Calculations on O_N–Zr_Al in AlN (most stable geometry for each charge state) with hybrid DFT (HSE06) (remark: not checked against measurements) yield a lowest principal value of the elastic dipole (positive if it expands the crystal) (charge +1, Fermi level at the valence band top) of 9.9 eV, a middle principal value of the elastic dipole (positive if it expands the crystal) (charge +1, Fermi level at the valence band top) of 10.1 eV and a highest principal value of the elastic dipole (positive if it expands the crystal) (charge +1, Fermi level at the valence band top) of 11.9 eV.
With DD-r²SCAN, we obtain for Li_Ga–Sn_Ga in monoclinic Ga₂O₃ (most stable geometry for each charge state) (remark: not checked against measurements) a lowest principal value of the elastic dipole (positive if it expands the crystal) (charge -1, Fermi level at the valence band top) of 9.1 eV, a middle principal value of the elastic dipole (positive if it expands the crystal) (charge -1, Fermi level at the valence band top) of 10.0 eV and a highest principal value of the elastic dipole (positive if it expands the crystal) (charge -1, Fermi level at the valence band top) of 11.4 eV.
Calculations on the complex formed by As substituting for Si and vanadium substituting for Si in 4H-SiC (most stable geometry for each charge state) with DFT (r2SCAN) (remark: the pair may not be bound; not checked against measurements) yield a lowest principal value of the elastic dipole (positive if it expands the crystal) (charge +2, Fermi level at the valence band top) of -1.1 eV, a middle principal value of the elastic dipole (positive if it expands the crystal) (charge +2, Fermi level at the valence band top) of 10.3 eV and a highest principal value of the elastic dipole (positive if it expands the crystal) (charge +2, Fermi level at the valence band top) of 10.3 eV.
Calculations on Au_Si–Ga_Si in Si (most stable geometry for each charge state) with DD-r²SCAN yield a lowest principal value of the elastic dipole (positive if it expands the crystal) (charge -1, Fermi level at the valence band top) of -4.8 eV, a middle principal value of the elastic dipole (positive if it expands the crystal) (charge -1, Fermi level at the valence band top) of 3.9 eV and a highest principal value of the elastic dipole (positive if it expands the crystal) (charge -1, Fermi level at the valence band top) of 12.3 eV.